- amorphous SiO2 with 4.1 OH per nm², reaction O-H* + RuO4 → O-RuO3(OH)* at a full inhibitor layer of methanesulfonic acid (bound by MeSO3H + OH* → CH3SO3* + H2O; 3.4 per nm²), 1.45 nm² cell, gas at 10 Pa: transition-state theory on optB88-vdW//r²SCAN+rVV10 (remark: not checked against measurements; one patch of a glass that a learned potential made; the slab has a lower form; with estimated vibrations) lg(k/s⁻¹) for the reaction starting from the adsorbed state, 250 °C -6.1
- a-HfO2 with an OH site density of 6.7 sites/nm², reaction O-[C4H12NSi]* + HfCp2Cl2 → O-Hf(C5H5)2Cl* + [C4H12NSi]Cl (HfCp2Cl2 = dichlorobis(cyclopentadienyl)hafnium) at a full inhibitor layer of bis(dimethylamino)dimethylsilane (bound by SiMe2(NMe2)2 + H* → SiC4H12N* + C2H7N; 1.7 per nm²), less one molecule per cell,, 1.19 nm² periodic slab, gas held at 10 Pa: transition-state theory on HSE06-D3(BJ)//r²SCAN+rVV10 (remark: not checked against measurements; an unconfirmed saddle; one patch of a glass that a learned potential made; with estimated vibrations) lg(k/s⁻¹) for the reaction starting from the adsorbed state, 250 °C -13.2
- bare (110) face of tungsten, reaction Hf(MeCp)2Me(OMe) → Hf(MeCp)2(OMe)* + Me* (Hf(MeCp)2Me(OMe) = methoxo(methyl)bis(methylcyclopentadienyl)hafnium) at a full inhibitor layer of pyridine (bound by pyridine → C5H4N* + ½ H2; 4.7 per nm²), less one molecule per cell,, 1.48 nm² periodic slab, gas held at 10 Pa: transition-state theory on rev-vdW-DF2//r²SCAN+rVV10 (remark: not checked against measurements; with estimated vibrations) lg(k/s⁻¹) for the reaction starting from the adsorbed state, 250 °C -8.1
- amorphous Si3N4 surface with 4.3 NH2 nm⁻² and 4.3 NH nm⁻², reaction NH2* + butanal → N=C4H8* + H2O, 1.16 nm² periodic slab, gas held at 10 Pa: transition-state theory on optB88-vdW//r²SCAN+rVV10 (remark: r2SCAN+rVV10 missed its lab check on sticking probabilities; its edge-sharing tetrahedra may be unusually reactive; one patch of a glass that a learned potential made; the slab has a lower form; with estimated vibrations) lg(k/s⁻¹) for the reaction starting from the adsorbed state, 250 °C -3.6
- a-Al2O3 with an OH site density of 7.2 sites/nm², reaction O-H* + HfCp2Me2 → O-Hf(C5H5)Me2* + CpH (HfCp2Me2 = bis(cyclopentadienyl)dimethylhafnium), 1.11 nm² periodic slab, gas held at 10 Pa: transition-state theory on ωB97M-V//r²SCAN+rVV10 (remark: r2SCAN+rVV10 missed its lab check on sticking probabilities; a lower path may exist; includes a surface proton's move; one patch of a glass that a learned potential made; the slab has a lower form; with estimated vibrations) lg(k/s⁻¹) for the reaction starting from the adsorbed state, 250 °C 4.3
- bare TiN(100) surface, reaction Mo(PhEt)2 → Mo(PhEt)* + PhEt* (Mo(PhEt)2 = bis(ethylbenzene)molybdenum) at a full inhibitor layer of acetylacetone (enol) (bound by Hacac → C5H7O2* + ½ H2; 3.4 per nm²), 1.78 nm² periodic slab, gas held at 10 Pa: transition-state theory on rev-vdW-DF2//r²SCAN+rVV10 (remark: not checked against measurements; a surface atom is drawn up, over an unknown barrier; from a constrained structure, not a true saddle; with estimated vibrations) lg(k/s⁻¹) for the reaction starting from the adsorbed state, 250 °C -65.0
- bare Ru(0001), reaction Ru(tmm)(CO)3 → Ru(tmm)(CO)2* + CO* (Ru(tmm)(CO)3 = tricarbonyl(trimethylenemethane)ruthenium) at a full inhibitor layer of ethanol (bound by EtOH → C2H5O* + ½ H2; 5.7 per nm²), less one molecule per cell,, 1.57 nm² cell, gas at 10 Pa: transition-state theory on rev-vdW-DF2//r²SCAN+rVV10 (remark: not checked against measurements; from a constrained structure, not a true saddle; the inhibitors move aside, over an unknown barrier; the rate leaves out the wait in a deeper state, so may be far too fast; the top may be a constrained point on the way into the layer; with estimated vibrations) lg(k/s⁻¹) for the reaction starting from the adsorbed state, 250 °C 5.0